According to r2SCAN meta-GGA, Rb2AuSb in #63 has a volume per atom of 38.0 Å³ per atom. According to r2SCAN meta-GGA, MgNi8 in #139 has a volume per atom of 11.1 Å³ per atom. At the r2SCAN meta-GGA level, TlSrIO6 in P6322 shows a volume per atom of 15.4 Å³ per atom. At the r²SCAN+U level, LiSrVF6 in #163 shows a volume per atom of 13.6 Å³ per atom.